Calculated properties

- amorphous phase of InGaZnO4 (3 K/ps quench), O atom (of those within 4 Å) whose 1s level changes most at interstitial H (charge -1): r2SCAN ΔSCF (remark: not checked against measurements; a learned potential made the glass; most sites include a lasting rearrangement of the glass; most sites probably have a lower form) O 1s binding energy shift scatter (1σ, 31 sites) 0.40 eV
- wurtzite ZnO, pair made of substitutional Ag on the Zn site and substitutional In on the Zn site (Ag_Zn–In_Zn), charge +1, spin 1/2, about C1 symmetry, nucleus: Ag with 4 O at 2.06 to 2.38 Å, part of the defect and with the most spin: DD-PBE0 on HSE06 geometries site spin magnetisation (Voronoi-cell integration) 0.441 electrons
- bare TiN(100), C atom (in C9H24N3Zr; bonded to 3 H and N; one of 3 alike) of the adsorbed product of the step Zr(NEtMe)4 → Zr(NEtMe)3* + NEtMe*, coverage 0.86 per nm²: RPBE ΔSCF on r2SCAN+rVV10 geometries (remark: its lab check passed, but had no case like this; the product may have lower forms; the hole is probably overscreened in this small cell) binding energy of the C 1s photoemission line (zero at the Fermi level, calibrated using one measured line) 286.59 eV
- amorphous In-Zn mixed oxide with a molar In-to-Zn ratio of 1:2, O atom (bonded to 4 Zn at 1.95 to 2.04 Å), defect-free, quenched sample 5: r2SCAN with semicore states (remark: such values missed their lab check; a learned potential made the glass) ¹⁷O quadrupole coupling C_Q (eQV_zz/h) 2.80 MHz